| Formula | Symmetry | System | Functional | Remark | Result |
|---|---|---|---|---|---|
| InP | - | point defect Au_In, charge +1, spin 3/2, about Td symmetry, nucleus: In with 4 P at 2.55 to 2.59 Å, 4.14 Å from the atom with the most spin, mean of 12 alike | HSE06 | the ground state is unsure | net spin within the atom's Voronoi cell 0.013 electrons; local s-channel spin population (PAW-sphere projection) -0.002 electrons; net p-electron spin within the atom's projector augmented-wave sphere 0.010 electrons; d contribution to the site's PAW-sphere spin magnetisation 0.010 electrons |
| 4H-SiC | - | point defect Ca_Si, 4H polytype, charge -1, spin 1/2, on the quasi-cubic site of Si, about Cs symmetry, nucleus: Si with 4 C at 1.85 to 1.89 Å, 4.44 Å from the atom with the most spin, mean of 2 alike | r2SCAN on HSE06 geometries | - | net spin within the atom's Voronoi cell 0.010 electrons |
| GaAs | - | point defect Ti_i, charge +1, spin 3/2, about Td symmetry, nucleus: Ga with 4 As at 2.45 to 2.46 Å, 8.39 Å from the atom with the most spin, mean of 24 alike | DD-PBE0 on HSE06 geometries | - | net spin within the atom's Voronoi cell 0.002 electrons |
| GaP | - | point defect Pt_Ga, charge -2, spin 1/2, about Cs symmetry, nucleus: P with 3 Ga at 2.31 to 2.33 Å and 1 Pt at 2.32 Å, 2.32 Å from the atom with the most spin, mean of 2 alike | HSE06 | - | net spin within the atom's Voronoi cell 0.047 electrons; local s-channel spin population (PAW-sphere projection) 0.002 electrons; net p-electron spin within the atom's projector augmented-wave sphere 0.017 electrons; d contribution to the site's PAW-sphere spin magnetisation 0.004 electrons |
| GaN | - | (In_Ga + Mn_Ga) complex, charge -1, spin 5/2, about Cs symmetry, nucleus: Mn with 4 N at 2.06 to 2.07 Å, part of the defect and with the most spin | DD-PBE0 on HSE06 geometries | - | net spin within the atom's Voronoi cell 4.515 electrons |
| wurtzite AlN | P63mc | Cr on Al's site, charge -2, spin 5/2, about C3v symmetry, nucleus: Cr with 4 N at 2.13 to 2.15 Å, part of the defect and with the most spin | DD-PBE0 on HSE06 geometries | - | net spin within the atom's Voronoi cell 4.205 electrons |
| C | Fd-3m | (As_C + Be_C) complex, charge 0, spin 1/2, about C3v symmetry, nucleus: C with 3 C at 1.51 to 1.54 Å and 1 Be at 1.62 Å, 2.49 Å from the atom with the most spin, mean of 3 alike | r2SCAN on HSE06 geometries | - | net spin within the atom's Voronoi cell 0.104 electrons |
| Si | - | (In_Si + S_Si) complex, charge 0, spin 1/2, about C3v symmetry, nucleus: Si with 3 Si at 2.34 to 2.35 Å and 1 S at 2.39 Å, with the most spin, mean of 3 alike | HSE06 | probably depends on the cell's size | net spin within the atom's Voronoi cell 0.118 electrons; local s-channel spin population (PAW-sphere projection) 0.005 electrons; net p-electron spin within the atom's projector augmented-wave sphere 0.038 electrons; d contribution to the site's PAW-sphere spin magnetisation 0.001 electrons |
| alpha-Al2O3 | R-3c | Rh on Al's site, charge -3, spin 1/2, about C1 symmetry, nucleus: Rh with 3 O at 2.05 to 2.12 Å and 1 Al at 2.29 Å, part of the defect and with the most spin | HSE06 | this charge is never the stable one | net spin within the atom's Voronoi cell 0.849 electrons; local s-channel spin population (PAW-sphere projection) 0.001 electrons; net p-electron spin within the atom's projector augmented-wave sphere 0.012 electrons; d contribution to the site's PAW-sphere spin magnetisation 0.794 electrons |
| HfSiO4 | I4_1/amd | (Si_Hf + Si_Hf) complex, charge +1, spin 1/2, about C1 symmetry, nucleus: Hf with 8 O at 2.11 to 2.28 Å, 4.55 Å from the atom with the most spin | PBEsol on HSE06 geometries | - | net spin within the atom's Voronoi cell -0.001 electrons |
| monoclinic HfO2 | P2_1/c | (Nb_Hf + Si_Hf) complex, charge 0, spin 1/2, about C1 symmetry, nucleus: Nb with 7 O at 2.01 to 2.27 Å, part of the defect and with the most spin | HSE06 | - | net spin within the atom's Voronoi cell 0.768 electrons; local s-channel spin population (PAW-sphere projection) 0.005 electrons; net p-electron spin within the atom's projector augmented-wave sphere 0.007 electrons; d contribution to the site's PAW-sphere spin magnetisation 0.749 electrons |
| beta-Si3N4 | - | point defect Ir_Si, charge -1, spin 1, about Cs symmetry, nucleus: Si with 4 N at 1.67 to 1.79 Å, 2.8 Å from the atom with the most spin | PBEsol on HSE06 geometries | the ground state is unsure | net spin within the atom's Voronoi cell 0.007 electrons |
| monoclinic ZrO2 | - | (Mg_Zr + Y_Zr) complex, charge 0, spin 1/2, about C1 symmetry, nucleus: O with 1 O at 1.32 Å, 1 Zr at 2.28 Å and 1 Y at 2.40 Å, 1.32 Å from the atom with the most spin | r2SCAN on HSE06 geometries | - | net spin within the atom's Voronoi cell 0.379 electrons |
| zinc-blende SiGe | - | point defect Ta_Si, an ordered alloy, charge 0, spin 1/2, about D2d symmetry, nucleus: Ge with 3 Si at 2.39 to 2.40 Å and 1 Ta at 2.53 Å, 2.53 Å from the atom with the most spin, mean of 4 alike | r2SCAN on HSE06 geometries | - | net spin within the atom's Voronoi cell 0.015 electrons |
| rutile TiO2 | P42/mnm | vanadium (V, which isn't a vacancy) on Ti's site, charge -1, spin 1, about D2h symmetry, nucleus: Ti with 6 O at 1.92 to 2.02 Å, 3.54 Å from the atom with the most spin, mean of 4 alike | DD-PBE0 on HSE06 geometries | - | net spin within the atom's Voronoi cell 0.019 electrons |
| rutile SnO2 | P4_2/mnm | point defect Mn_Sn, charge +1, spin 2, about C2v symmetry, nucleus: Sn with 6 O at 2.06 to 2.09 Å, 3.16 Å from the atom with the most spin, mean of 2 alike | PBEsol on HSE06 geometries | - | net spin within the atom's Voronoi cell 0.008 electrons |